DFT results

When P42/nmc ZrO2 containing 3.12% uncompensated V_O per O site (Zr32O62 cell, energetically most favorable orientation of this phase when held to the polar phase's (001) plane at -2% equibiaxial strain) is calculated with HSE06 on r²SCAN+rVV10 geometries (remark: the same calculation in r2SCAN+rVV10 missed its lab check), the energy relative to the polar Pca21 film is 10.4 meV per formula unit.
When antipolar Pbca-HfO2 with 12.5% of the host cations replaced by titanium (epitaxially strained to the (111) plane of the polar phase at -2% biaxial strain, in its own lowest-energy orientation, single Hf28Ti4O64 SQS) is calculated with HSE06 on r²SCAN+rVV10 geometries (remark: not checked against measurements), the energy relative to the polar Pca21 film is -17.8 meV per formula unit.
We ran HSE06 on r²SCAN+rVV10 geometries on monoclinic (P21/c) ZrO2 with Ti on 12.5% of the cation sites (clamped to the polar phase's (111) plane at +2% biaxial strain, in its own lowest orientation, one quasi-random Zr28Ti4O64 cell) (remark: not checked against measurements; the polar phase is strongly distorted) and found that its energy relative to the polar Pca21 film is 1.8 meV per formula unit.
When HfO2 in the polar orthorhombic phase (space group Pca2_1, No. 29) with uncompensated V_O on 3.12% of O sites (Hf32O62 cell, energetically most favorable orientation of this phase when held to the polar phase's (111) plane at +2% equibiaxial strain) is calculated with r²SCAN+rVV10 (remark: not checked against measurements), the energy relative to the polar Pca21 film is 0.0 meV per formula unit.